DFT results

Ag2CdSiSe4 (space group I-42m, tetragonal) | hybrid DFT (HSE06) | computed minimum direct energy gap 1.444 eV
rutile stannic oxide, pressurized to 15 GPa | HSE06@PBE | computed minimum direct energy gap 3.528 eV [experiment: SnO2 (P42/mnm): band gap = 3.5 eV (n-type electrode)]